At the harmonic transition-state theory on rev-vdW-DF2 level, the reaction CH3CH2I* → CH3CHI* + H* on Ru(0001) precovered with 1.9 chd per nm² (1.59 nm² cell, chd: 1,3-cyclohexadiene) (remark: this method missed its lab check on clean surfaces' barriers; any barrier to entering the layer is left out; only an estimate, as no saddle converged; further bonds break past the saddle) shows a log10 of the reactive sticking coefficient at 300 °C, neglecting site blocking by the layer of -3.9.
According to harmonic transition-state theory on rev-vdW-DF2, N2H4* decomposition to NH2NH* + H* over Rh(111) in the presence of coadsorbed ethylcyclopentadienyl (EtCp) at 1.9 nm⁻² (supercell area of 1.57 nm²) (remark: this method missed its lab check on clean surfaces' barriers; any barrier to entering the layer is left out) has a log10 of the reactive sticking coefficient at 300 °C, neglecting site blocking by the layer of -0.5.
At the harmonic transition-state theory on optB88-vdW//rev-vdW-DF2 level, the reaction Cu(P(CH3)3)(acac)* → Cu(CH3C(O)CHC(CH2)O)(P(CH3)3)* + H* on Al-terminated θ-CuAl2(001) precovered with 2.7 CH3CH(CH2)CH3 per nm² (1.83 nm² cell, acac: acetylacetonate) (remark: the same calculation in rev-vdW-DF2 missed its lab check on clean surfaces' barriers; the surface itself rearranges; the layer rearranges into a higher form than its reference, and a lower one may exist; the search may have missed a lower arrangement of the layer; may be too fast, as any rise to the separated fragments isn't counted) shows a log10 of the reactive sticking coefficient at 300 °C, neglecting site blocking by the layer of 0.0.
According to harmonic transition-state theory on r2SCAN+rVV10//rev-vdW-DF2, the reaction Ir(C2H4)2(acac)* → Ir(CH3C(O)CC(CH3)O)(C2H4)2* + H* on Ir(111) precovered with 5.0 C2H5 per nm² (1.61 nm² cell, acac: acetylacetonate) (remark: the same calculation in rev-vdW-DF2 missed its lab check on clean surfaces' barriers; the barrier may be far too high, as the top wasn't joined to the reactant; any barrier to entering the layer is left out; no saddle, as the path falls straight to the products; may be too fast, as any rise to the separated fragments isn't counted) has a log10 of the reactive sticking coefficient at 300 °C, neglecting site blocking by the layer of -16.8.
According to harmonic transition-state theory on r2SCAN+rVV10//rev-vdW-DF2, the reaction Si2H6* → 2 SiH3* on Si-terminated tetragonal MoSi2(112) precovered with 16.9 F per nm² (1.24 nm² cell) (remark: the same calculation in rev-vdW-DF2 missed its lab check on clean surfaces' barriers; the layer has a lower arrangement that the search missed; the surface itself rearranges; the layer rearranges into a higher form than its reference, and a lower one may exist; may include a further rebuilding of the surface; only an estimate, as no saddle converged) has a log10 of the reactive sticking coefficient at 300 °C, neglecting site blocking by the layer of -37.1.
At the harmonic transition-state theory on RPBE//rev-vdW-DF2 level, the reaction MoO2(acac)2* → MoO2(CH3C(O)CHC(CH2)O)(acac)* + H* on Mo(321) precovered with 5.4 CH3 per nm² (1.67 nm² cell, acac: acetylacetonate) (remark: a stray imaginary mode, so a lower structure may lie near; the layer rearranges into a higher form than its reference, and a lower one may exist; the search may have missed a lower arrangement of the layer; may be too fast, as any rise to the separated fragments isn't counted) shows a log10 of the reactive sticking coefficient at 300 °C, neglecting site blocking by the layer of -13.3.
At the harmonic transition-state theory on RPBE//rev-vdW-DF2 level, SiH2Cl2* dissociation into SiHCl2* and H* on Si-terminated NbSi2(10-12) with 5.2 preadsorbed I atoms per nm² (supercell area of 1.53 nm²) (remark: the layer rearranges into a higher form than its reference, and a lower one may exist; the barrier may be far too high, as the top wasn't joined to the reactant; any barrier to entering the layer is left out; no saddle, as the path falls straight to the products) shows a log10 of the reactive sticking coefficient at 300 °C, neglecting site blocking by the layer of -13.5.
According to harmonic transition-state theory on optB88-vdW//rev-vdW-DF2, the reaction Ti(N(CH3)2)2Cl2* → Ti(N(CH3)2)2Cl* + Cl* on Al-terminated γ-TiAl(110) precovered with 7.3 Cl per nm² (supercell area of 1.37 nm²) (remark: the same calculation in rev-vdW-DF2 missed its lab check on clean surfaces' barriers; the layer has a lower arrangement that the search missed; the saddle has no imaginary mode on a rigid slab; the surface itself rearranges; counts from the reactant's rearranged layer; the top may be too high, as its layer is in a higher form than the reactant's; the search may have missed a lower arrangement of the layer; may include a further rebuilding of the surface; the layer is metastable; any barrier to entering the layer is left out; may be too fast, as any rise to the separated fragments isn't counted) has a log10 of the reactive sticking coefficient at 300 °C, neglecting site blocking by the layer of -7.2.
At the harmonic transition-state theory on RPBE//rev-vdW-DF2 level, the reaction PtCl2(CO)2* → PtCl2(CO)* + CO* on Si-terminated PtSi(011) (axes b < a < c) precovered with 5.7 Cl per nm² (supercell area of 1.58 nm²) (remark: the saddle has no imaginary mode on a rigid slab; the surface itself rearranges; the layer rearranges into a higher form than its reference, and a lower one may exist; may be too fast, as any rise to the separated fragments isn't counted) shows a log10 of the reactive sticking coefficient at 300 °C, neglecting site blocking by the layer of -34.4.
According to harmonic transition-state theory on rev-vdW-DF2, the dissociation of SiH3N(CH3)2* into SiH2N(CH3)2* and H* on the Si-terminated C54 TiSi2(111) surface precovered with 8.8 Br atoms/nm² (supercell area of 1.36 nm²) (remark: this method missed its lab check on clean surfaces' barriers; the layer has a lower arrangement that the search missed; the surface itself rearranges; the search may have missed a lower arrangement of the layer; may include a further rebuilding of the surface; the layer is metastable; may be too fast, as any rise to the separated fragments isn't counted) has a log10 of the reactive sticking coefficient at 300 °C, neglecting site blocking by the layer of -13.0.
At the harmonic transition-state theory on r2SCAN+rVV10//rev-vdW-DF2 level, the transfer of one hydrogen atom from SiH3N(CH3)2* to the surface, leaving SiH2N(CH3)2*, on Ni/Si-terminated NiSi(111) at an initial coverage of 7.8 Ni* per nm² (supercell area of 1.16 nm²) (remark: the same calculation in rev-vdW-DF2 missed its lab check on clean surfaces' barriers; may be too fast, as any rise to the separated fragments isn't counted) shows a reactive sticking coefficient at 300 °C (log10) of 0.0.
At the harmonic transition-state theory on optB88-vdW//rev-vdW-DF2 level, dissociation of adsorbed AlCl3 into AlCl2* and Cl* on Al-terminated Al3Ta(110) bearing 8.6 CH3O per nm² (supercell area of 1.4 nm²) (remark: the same calculation in rev-vdW-DF2 missed its lab check on clean surfaces' barriers; the saddle has no imaginary mode on a rigid slab; the surface itself rearranges; counts from the reactant's rearranged layer; the top may be too high, as its layer is in a higher form than the reactant's; may be too fast, as any rise to the separated fragments isn't counted) shows a log10 of the reactive sticking coefficient at 300 °C, neglecting site blocking by the layer of -15.3.
At the harmonic transition-state theory on optB88-vdW//rev-vdW-DF2 level, dissociation of adsorbed Si3H8 into SiH3SiH2SiH2* and H* on Si-terminated CoSi2(111) bearing 6.3 CH2CHCH2 per nm² (supercell area of 1.12 nm²) (remark: the same calculation in rev-vdW-DF2 missed its lab check on clean surfaces' barriers; the barrier may be too high, as the path starts above the reactants' lowest state; the surface itself rearranges; the layer rearranges into a higher form than its reference, and a lower one may exist; the search may have missed a lower arrangement of the layer; a lower path may have been missed; only an estimate, as no saddle converged) shows a log10 of the reactive sticking coefficient at 300 °C, neglecting site blocking by the layer of -11.7.
According to harmonic transition-state theory on RPBE//rev-vdW-DF2, the reaction Si2Cl6* → 2 SiCl3* on Si-terminated IrSi(011) (axes b < a < c) precovered with 7.6 Cl per nm² (supercell area of 1.57 nm²) (remark: the layer rearranges into a higher form than its reference, and a lower one may exist; only an estimate, as no saddle converged; may be too fast, as any rise to the separated fragments isn't counted) has a log10 of the reactive sticking coefficient at 300 °C, neglecting site blocking by the layer of -59.2.
At the harmonic transition-state theory on optB88-vdW//rev-vdW-DF2 level, the reaction NiCp(NO)* → Ni(NO)* + (Cp)* on Ni-terminated δ-Ni2Si(100) (axes b < a < c) precovered with 7.6 H per nm² (supercell area of 1.05 nm²) (remark: the same calculation in rev-vdW-DF2 missed its lab check on clean surfaces' barriers; the barrier may be too high, as the path starts above the reactants' lowest state; the layer rearranges into a higher form than its reference, and a lower one may exist; may be too fast, as any rise to the separated fragments isn't counted) shows a log10 of the reactive sticking coefficient at 300 °C, neglecting site blocking by the layer of 0.0.
According to harmonic transition-state theory on optB88-vdW//rev-vdW-DF2, the reaction AlH3(N(CH3)3)* → AlH2(N(CH3)3)* + H* on Al/Sc-terminated Al3Sc(111) precovered with 5.2 I per nm² (supercell area of 1.16 nm²) (remark: the same calculation in rev-vdW-DF2 missed its lab check on clean surfaces' barriers; may be too fast, as any rise to the separated fragments isn't counted) has a log10 of the reactive sticking coefficient at 300 °C, neglecting site blocking by the layer of 0.0.
According to harmonic transition-state theory on optB88-vdW//rev-vdW-DF2, the reaction Co(CH2CHCH2)(CO)3* → Co(CH2CHCH2)(CO)2* + CO* on Co/Si-terminated CoSi(100) precovered with 6.4 Cl per nm² (1.56 nm² cell) (remark: the same calculation in rev-vdW-DF2 missed its lab check on clean surfaces' barriers; the barrier may be too high, as the path starts above the reactants' lowest state; the saddle has no imaginary mode on a rigid slab; the surface itself rearranges; the layer rearranges into a higher form than its reference, and a lower one may exist; may be too fast, as any rise to the separated fragments isn't counted) has a log10 of the reactive sticking coefficient at 300 °C, neglecting site blocking by the layer of -11.3.